DFT results

At the HSE06 level, the (11-20) HgZn2S3 surface (P3m1) (d_slab = 9.7 Å) shows a calculated smallest direct gap of 2.461 eV. At the HISS+SOC level, a film with its surfaces parallel to the (010) planes of CsRbTlBi (roughly 9 angstroms thick, using the ordered phase's crystallographic axes, outermost rubidium atoms replaced by sodium) (remark: doubtful: the gap is so narrow that the bands may be crossed or inverted) shows a calculated smallest direct gap of 0.370 eV. According to HSE06@PBE, a 2D sheet of ordered SnS0.5Se0.5 (Pmc2_1) (3 monolayers) has a calculated smallest direct gap of 1.575 eV. According to evGW0@r²SCAN, a 2D sheet of ordered ZrS1.75Se0.25 (Cm) (1 ML) has a calculated smallest direct gap of 2.696 eV.